crystal & case & method & remark & Al 2p3/2 binding energy shift relative to Al bonded to 3 Br in gas-phase AlBr$_3$ [eV] \\
\hline
α-Al$_2$O$_3$ (0001) (hydroxylated, bridging OH: 15.3 nm⁻²) & Al atom (in AlBr; bonded to Br, and to 3 O of the surface) of the adsorbed product of the step O-H* + O-AlBr2* → (O)2AlBr* + HBr (earlier: AlBr3 monomer binds at O-H and loses Br as HBr), surface coverage 0.73 nm⁻² & HSE06 ΔSCF on r2SCAN+rVV10 geometries & not checked against measurements; the product may have lower forms & -4.46 \\